Computed values

Within DFT-HSE06, the (100) facet of orthorhombic vanadium(III) oxyfluoride (VOF) (space group Pnma) (10.5 Å thick) is found to have a mean nearest-neighbour distance of 2.017 Å, a distance between the top and bottom atomic planes of the slab of 9.268 Å and a shortest interatomic contact of 1.949 Å.
A two-dimensional structure of monoclinic HfZrSSe₃ (space group Cm) (2L) was studied in r2SCAN+D3(BJ), where its mean nearest-neighbour distance equals 2.608 Å, its out-of-plane distance between the outermost atoms equals 9.332 Å and its mean interlayer spacing ⟨d⟩ equals 6.154 Å.
a (100)-oriented orthorhombic Sc₂S₂Se surface (space group Immm) (11.1 Å thick) was studied in DFT-HSE06, where its mean nearest-neighbour distance equals 2.481 Å, its distance between the top and bottom atomic planes of the slab equals 9.669 Å and its shortest interatomic contact equals 2.360 Å.
Within DFT-PBEsol, a (110)-oriented monoclinic Ba₈ZnGa₂ surface (space group C2/m) (5.5 Å thick) is found to have a mean nearest-neighbour distance of 3.352 Å, a distance between the top and bottom atomic planes of the slab of 5.301 Å and a shortest interatomic contact of 3.267 Å.